Formula & Space group & Method & Shear modulus [GPa] & Young's modulus [GPa] & Poisson ratio & Density [g/cm³] & Hydrostatic bulk modulus [GPa] & Universal anisotropy index \\
\hline
La7Ni16 & I-42m & DFT-r2SCAN & 27.6 & 76.2 & 0.38 & 8.36 & 106 & 0.60 \\